Computed values

| Formula | Symmetry | Case | Method | Remark | Result |
|---|---|---|---|---|---|
| rhombohedral Co-Cu compound Co2Cu3 | R-3m | -0.5% biaxial strain in the (0001) plane | MEAM (force field) | - | energy relative to the unstrained cell 0.554 meV/atom; mean in-plane stress, positive in tension -1.536 GPa |
| monoclinic hafnium niobium nitride (HfNb5N6) | C2/m | -2.4% uniaxial strain along [100] | MACE-MPA-0 (machine-learned potential) | - | energy relative to the unstrained cell 4.371 meV/atom; uniaxial stress, positive in tension -5.224 GPa |
| trigonal Ni-Zn-Sn compound NiZnSn2 | P-3m1 | -3% biaxial strain in the (0001) plane | DFT-LDA | doubtful | energy relative to the unstrained cell 22.68 meV/atom |
| orthorhombic Ca-Mg-Co-Al compound CaMgCo2Al8 | Cmmm | +2% biaxial strain in the (001) plane | GGA-PBEsol | doubtful: it includes the strain energy of another functional's geometry | energy relative to the unstrained cell 9.674 meV/atom |
| orthorhombic lanthanum niobium oxide (La3NbO7) | Cmcm | +2.4% uniaxial strain along [100] | PET-MAD-S 1.6 (machine-learned potential) | - | energy relative to the unstrained cell 4.275 meV/atom; uniaxial stress, positive in tension 3.979 GPa |
| Sc5InN6 | C2/m | -0.8% biaxial strain in the (001) plane | MACE-MPA-0+D3(BJ) (machine-learned potential) | - | energy relative to the unstrained cell 2.116 meV/atom; mean in-plane stress, positive in tension -3.785 GPa |
| rhombohedral Co-Pd compound CoPd | R-3m | +1% uniaxial strain along [0001] | PET-OMat-S (machine-learned potential) | - | energy relative to the unstrained cell 1.104 meV/atom; uniaxial stress, positive in tension 2.607 GPa |
| tetragonal tin silicide (SnSi2) | I4/mmm | -0.75% biaxial strain in the (110) plane | GFN1-xTB (tight binding) | - | energy relative to the unstrained cell 0.867 meV/atom; mean in-plane stress, positive in tension -1.547 GPa |
| Ti8C5 | R-3m | -3.6% biaxial strain in the (0001) plane | PET-OMat-S (machine-learned potential) | - | energy relative to the unstrained cell 42.62 meV/atom; mean in-plane stress, positive in tension -16.13 GPa |
| monoclinic Ge1 Ni1 Pd1 Si1 | Pm | -1% uniaxial strain along [100] | PET-OMat-S (machine-learned potential) | - | energy relative to the unstrained cell 0.380 meV/atom; uniaxial stress, positive in tension -0.850 GPa |
| In2TeS | Ima2 | +2% uniaxial strain along [100] | r²SCAN | - | energy relative to the unstrained cell 2.171 meV/atom; uniaxial stress, positive in tension 1.194 GPa |
| cubic Au-Pb-Bi compound Au4PbBi | F-43m | -1.6% biaxial strain in the (001) plane | GGA-PBE | doubtful | energy relative to the unstrained cell 1.169 meV/atom |